clean adatom-covered Si(111)-(2×2) surface, neutral Ge atom on Si's site, 1.54 nm² cell / RPBE//r2SCAN+rVV10 (remark: r2SCAN+rVV10 missed its lab check) / segregation energy from the sixth atomic layer to an adatom's place (negative if favourable): -0.42 eV / segregation energy from the sixth atomic layer to the top atomic layer (a site that bears an adatom) (negative if favourable): -0.16 eV / segregation energy from the sixth atomic layer to the top atomic layer (a threefold site) (negative if favourable): -0.36 eV / E_seg(6→2), negative = favourable: -0.06 eV / E_seg (layer 6 → layer 3), negative if favorable: -0.04 eV